Task: estimate the DFT-PBEsol result for BeMg2Zn2Te5 in R3m (+2.4% uniaxial strain parallel to [1-100]).
Answer: lowest zone-center optical phonon frequency (negative if imaginary) 24.58 cm^-1, one-third of the trace of the high-frequency dielectric tensor 7.301 and direction-averaged n(0) 2.702

Task: estimate the MS0 result for AuB in P-3m1.
Answer: near-Fermi-level density of states (DOS, window half-width ≈ 0.2 eV) 0.344 states/eV per atom and mean Fermi velocity ⟨vF⟩ 8.186 10⁵ m/s

Task: estimate the DFT-PBEsol result for NaLiPdF6 in P312.
Answer: G_VRH 16.68 GPa, Young's modulus (Voigt–Reuss–Hill average) 42.70 GPa, C11 64.24 GPa, C12 25.21 GPa and C13 21.05 GPa

Q: What does HSE12s give for Ti2CuIn in P4/mmm?
A: The lowest zone-center optical phonon frequency (negative if imaginary) is 123.4 cm^-1.

Q: What does SevenNet-l3i5 (machine-learned potential) give for LaPdInGa2 in I-4m2?
A: The bulk elastic modulus is 81 GPa.

Task: estimate the DFT-r2SCAN result for LiSrZnF6 in P312.
Answer: formation energy per atom -2.9 eV atom⁻¹

Task: estimate the r2SCAN-L result for CaAg3Ga2 in Cmmm (-1% isotropic strain within the (001) plane).
Answer: near-Fermi-level density of states (DOS, window half-width ≈ 0.2 eV) 0.339 states/eV per atom, strain-induced change in total energy 1.188 meV per atom and average in-plane normal stress (+ tensile, − compressive) -1.438 GPa

Q: What does DFT-PBEsol give for CdZnSSe in P-4m2 (remark: without LO-TO splitting)?
A: The highest phonon wavenumber at q = 0 (without LO–TO splitting) is 295 cm^-1.

Q: What does DFT-PBEsol give for Nb2VAu in Ama2?
A: The near-Fermi-level density of states (DOS, window half-width ≈ 0.2 eV) is 1.231 states/eV per atom, the spin polarisation near the Fermi level is 19.41 % and the maximum site-projected spin moment is 0.723 μB.

Task: estimate the DFT-PBEsol result for TaNb7 in P4/mmm.
Answer: near-Fermi-level density of states (DOS, window half-width ≈ 0.2 eV) 1.498 states/eV per atom

Task: estimate the PET-OMat-S (machine-learned potential) result for In3AlP3Sb in Pmm2.
Answer: formation energy per atom -0.2 eV atom⁻¹

Q: What does DFT (LDA) give for AsP in P-3m1 (at p = 6 GPa) (remark: without LO-TO splitting)?
A: The highest phonon wavenumber at q = 0 (without LO–TO splitting) is 426 cm^-1.

Task: estimate the PET-MAD-S 1.6 (machine-learned potential) result for ZrNb5C6 in P4/mmm.
Answer: C44 104.0 GPa, isotropic Poisson ratio (VRH) 0.262, polycrystalline P-wave velocity 7.773 km/s, polycrystalline shear wave velocity 4.415 km/s and θD^el 645.6 K

Task: estimate the v2-sregTM result for RbNbO3 in R3m.
Answer: calculated energy gap 2.7 eV

Q: What does rev-vdW-DF2 give for TiV2Sb in P42/mmc?
A: The near-Fermi-level density of states (DOS, window half-width ≈ 0.2 eV) is 1.306 states/eV per atom.

Q: What does DFT-PBEsol give for Ga4Si in I4/m?
A: The formation energy per atom is 0.1 eV atom⁻¹.

Q: What does DFT-PBEsol give for Cs4GaI5 in I4?
A: The C33 is 22.21 GPa, the C44 is 2.12 GPa, the isotropic Poisson ratio (VRH) is 0.305, the polycrystalline P-wave velocity is 2.007 km/s, the polycrystalline shear wave velocity is 1.062 km/s and the θD^el is 95.08 K.

Q: What does DFT-r2SCAN give for Hg3SSe2 in Cmc21?
A: The lowest zone-center optical phonon frequency (negative if imaginary) is 19.13 cm^-1.

Q: What does DFT (LDA) give for Ta2CoNi3 in R-3m?
A: The volume is 12 Å3/atom.

Q: What does DFT-r2SCAN give for NbHf2SiC4 in P3m1?
A: The calculated energy gap is 0.0 eV.

Task: estimate the DFT-PBEsol result for Li4AgAu3Se4 in C2/m.
Answer: bulk elastic modulus 31 GPa

Task: estimate the HISS+SOC result for MgInCu in P4/nmm.
Answer: calculated energy gap 0.0 eV

Q: What does DFT-HSE06 give for Sc6Tl2InS3 in C2/m?
A: The calculated energy gap is 0.0 eV.

Task: estimate the HISS result for CaPtSiGe2 in I4mm (+2.4% (110) biaxial strain, out-of-plane dimension fixed).
Answer: lowest zone-center optical phonon frequency (negative if imaginary) 101.3 cm^-1